First-principles data

[PET-OMat-S (machine-learned potential)] SnSi₃ (P3m1): formation energy = 0.2 eV per atom